First-principles data

With MS0, we obtain for monoclinic BiTaS₄ (C2/m, monoclinic) (remark: doubtful: it includes the strain energy of another functional's geometry) an E_form of -0.59 eV atom⁻¹.
With r²SCAN, we obtain for Cu2TiSeTe2 (Cmc21) (-0.5% uniaxial strain along [010]) an a of 12.76 angstrom, a unit-cell edge length b of 6.412 angstrom, a unit-cell parameter c of 6.302 angstrom, a calculated density of 6.557 g/cm3, a mean NN distance of 2.459 angstrom and a d_min(Te–first shell) of 2.626 angstrom.
With r²SCAN, we obtain for tetragonal Zr₅Ru₄Co (P4/mmm, tetragonal) (9 GPa) a V/N of 16.3 Å^3/atom.
With GGA-PBEsol, we obtain for trigonal BaLuP₂O₈ (P-3m1, trigonal) (4 GPa) a DOS within ~0.4 eV of EF of 0.731 states/eV per atom.
With GGA-PBEsol, we obtain for MoRuCo (P63/mmc) (+2.25% uniaxial strain along [1-100]) a calculated band gap Eg of 0.00 eV.
With HISS, we obtain for Gd4PtHg2Ga (Pmmm) (-2.25% uniaxial strain along [010]) a DOS within ~0.2 eV of EF of 0.525 states/eV per atom, a near-EF spin polarization of 27.63 %, a largest atomic spin magnetic moment of 7.173 μ_B, a total energy per atom referenced to zero strain of 2.423 meV/atom and a uniaxial stress σ (positive in tension) of -1.042 GPa.
Calculations on tetragonal Ca₂LaInSi (I4mm, tetragonal) with PET-MAD-S 1.6 (machine-learned potential) yield a K0 of 50 GPa.
With WC, we obtain for monoclinic Bi₂RuTiO₆ (C2/m, monoclinic) (8 GPa) a DOS within ~0.2 eV of EF of 0.330 states/eV per atom.
Calculations on tetragonal LaMnIn₅ (P4/mmm, tetragonal) (biaxially strained by +1% in the (100) plane, cell otherwise fixed) with PBEsol+DMFT yield a largest long-lived d-shell local moment in the paramagnetic state of 2.986 μ_B and a largest instantaneous d-shell magnetic moment of 3.247 μ_B.
Calculations on TiNiGe (P-6m2) with OFR2 yield a calculated band gap Eg of 0.00 eV.
With HSE, we obtain for rhombohedral GdCuSTe (R-3m, rhombohedral) a net magnetization of 1.75 μB per atom.
With HSE, we obtain for trigonal RbCdSbCl₆ (P312, trigonal) a calculated lowest direct bandgap of 4.399 eV.
With PET-OMAD-S (machine-learned potential), we obtain for MgPd3Cu2 (P-3m1) (+1.5% biaxial strain in the (10-10) plane) a V/N of 13.9 Å^3/atom.
With r²SCAN, we obtain for orthorhombic PbRuO₃ (Pnma, orthorhombic) a calculated band gap Eg of 0.00 eV.
With r²SCAN, we obtain for RhCoHgAl (F-43m) a near-EF spin polarization of -19.79 % and a largest atomic spin magnetic moment of 1.655 μ_B.
Calculations on orthorhombic PtCo₅Al₆ (Cmmm, orthorhombic) with r²SCAN yield a net magnetization of 0.20 μB per atom.
Calculations on CoAg6 (R-3m) with MACE-MPA-0 (machine-learned potential) yield a modulus of rigidity (Hill average) of 29.30 GPa, an aggregate Young's modulus Y (VRH) of 79.42 GPa, an elastic stiffness coefficient c11 of 149.3 GPa, an elastic stiffness coefficient c12 of 76.36 GPa, an elastic stiffness coefficient c13 of 56.13 GPa and an elastic stiffness coefficient c33 of 149.8 GPa.
Calculations on hexagonal TiN (P-6m2, hexagonal) with r²SCAN yield a DOS within ~0.4 eV of EF of 0.417 states/eV per atom, a near-EF spin polarization of 38.25 % and a largest atomic spin magnetic moment of 0.633 μ_B.
Calculations on orthorhombic MgHg₂ZnTe₄ (Pmm2, orthorhombic) (uniaxial [001] strain of -1%) with GGA-PBEsol yield a conduction-band effective mass of 0.04 m_0.
With r²SCAN, we obtain for orthorhombic AuHgS (Cmcm, orthorhombic) a V/N of 25.0 Å^3/atom.
With r²SCAN, we obtain for rhombohedral Co₃Ni₂AgIn₂ (R3m, rhombohedral) a calculated density of 9.230 g/cm3, a mean NN distance of 2.546 angstrom, an a of 4.292 angstrom, a unit-cell parameter c of 21.37 angstrom and an average distance from the Co site to its 8 nearest neighbors of 2.622 angstrom.
Calculations on orthorhombic PbAu₂GeO₄ (I222, orthorhombic) with LDA yield a conduction-band effective mass of 1.35 m_0.
Calculations on tetragonal LuFeNO (P4/mmm, tetragonal) with OFR2 yield a DOS within ~0.2 eV of EF of 0.580 states/eV per atom, a mean carrier speed at the Fermi energy of 2.051 10⁵ m/s, a near-EF spin polarization of -77.91 % and a largest atomic spin magnetic moment of 3.468 μ_B.
With HSE, we obtain for tetragonal LaYAl₂ (P4/mmm, tetragonal) (remark: doubtful: it includes the strain energy of another functional's geometry) an E_form of -0.48 eV atom⁻¹.
Calculations on orthorhombic LuFeSi (Pnma, orthorhombic) with MS2 yield a DOS within ~0.4 eV of EF of 0.927 states/eV per atom.
With r²SCAN, we obtain for Ni9AuPb2 (P4/mmm) an E_form of 0.17 eV atom⁻¹.
With optB88-vdW, we obtain for orthorhombic Al₄PAs₃ (Amm2, orthorhombic) a calculated lowest direct bandgap of 1.615 eV.
With HSE, we obtain for monoclinic Cs₂KHSe₂O₈ (C2/m, monoclinic) an a of 11.13 angstrom, a unit-cell edge length b of 6.143 angstrom, a unit-cell parameter c of 8.757 angstrom, a calculated density of 3.660 g/cm3, a mean NN distance of 1.835 angstrom and a β (conventional cell) of 116.3 °.
With GGA-PBEsol, we obtain for tetragonal La₂Pd₃ZnSb₄ (P-4m2, tetragonal) a calculated band gap Eg of 0.00 eV.
Calculations on tetragonal MnFe₅Tl₄ (P4/mmm, tetragonal) with WC (remark: doubtful: it includes the strain energy of another functional's geometry) yield an E_form of 0.54 eV atom⁻¹.
With LDA, we obtain for monoclinic Mo₃TaSe₄Te₄ (Pm, monoclinic) a DOS within ~0.4 eV of EF of 0.382 states/eV per atom.
Calculations on cubic Cr₃Ir (Pm-3n, cubic) (+3% biaxial strain parallel to (001)) with mBEEF yield a DOS within ~0.2 eV of EF of 1.455 states/eV per atom, a total energy per atom referenced to zero strain of 33.02 meV/atom and a ⟨σ∥⟩ (tension positive) of 14.22 GPa.